According to DFT (r2SCAN), the 30° Shockley partial dislocation in AlSb (F-43m, cubic) (Burgers vector 1/6⟨112⟩, line along ⟨110⟩, glide plane (111), core structure: glide set, with its core atoms paired along the line, dipole array with cores 21 Å apart) (remark: not checked against measurements) has a shortest Al-Sb bond length at the Al core of 2.63 angstrom, a largest Al–Sb bond distance at the Al core of 2.77 angstrom and a length of the Al-Al bond at the Al dislocation core of 2.62 angstrom.